DFT-r2SCAN run on zinc-blende aluminium arsenide (F4̄3m), Be-O pair (Be(Al)–O(As)), charge state 0, C_3v symmetry finished: mean distance from O to 3 Al neighbours (for the defect's O, 64-site cell, one k-point) = 1.930 Å, mean distance from Be to 3 As neighbours (for the defect's Be, 64-site cell, one k-point) = 2.216 Å, net spin moment = 0 μB
RPBE at r2SCAN's lattice run on 2H-aluminium nitride, O-O pair (O(N)–O(N)), q = 0, point group C1 finished: mean distance from O to 3 Al neighbours (for the defect's O with the shorter distance to its nearest Al) = 1.819 Å, mean distance from O to 3 Al neighbours (for the defect's O with the longer distance to its nearest Al) = 1.866 Å